r2SCAN + spin-orbit coupling run on Ag3SbSe2S2 (space group C2), electrons (remark: The undoped crystal's own electrons and holes change the coefficient by 10 μV/K or more up to 10¹⁸ per cm³ at 900 K, and the second set's often at heavier doping and lower temperature too. Those values hang on the gap, and on giving electrons and holes the same relaxation time. r2SCAN usually makes a gap too narrow. HSE06 gives these bands a gap of 1.07 eV) finished: Seebeck coefficient S at T = 600 K and doping concentration 1e+18 cm⁻³ = -376 μV/K, Seebeck coefficient S at T = 600 K and doping concentration 1e+19 cm⁻³ = -196 μV/K, Seebeck coefficient S at T = 600 K and doping concentration 1e+20 cm⁻³ = -75 μV/K